First-principles data

crystal & space group & lab value & method & result \\
\hline
HfZrPt2GeSi & P21/m & - & r2SCAN+D4 & compression modulus 195 GPa \\
α-niobium(IV) oxide & I4$_1$/a, no. 88 & formation enthalpy = -795 kJ/mol (298 K) & r2SCAN & formation energy from the elements -2.79 eV per atom \\